Simulation summary

1. TlInP2Se6 [P-1]: r²SCANh formation energy -0.4 eV/atom
2. RbBa2P5O15 [Pc]: r²SCAN+D4 formation energy -2.7 eV/atom
3. TbRbSe2 [R-3m, #166]: vdW-DF3-opt2 formation energy -1.8 eV/atom
4. seligmannite CuPbAsS3: vdW-DF2 formation energy -0.4 eV/atom